First-principles data

ZnInGaO4 (R3m), Hf on the In site (Hf(In)), ordered model, charge +1 | DFT (r2SCAN) | displacement of Hf from the lattice site: 0.03 Å
3C-GaP, Hf on the Ga site (Hf(Ga)), charge +1 | DFT (r2SCAN) | displacement of Hf from the lattice site: 0.00 Å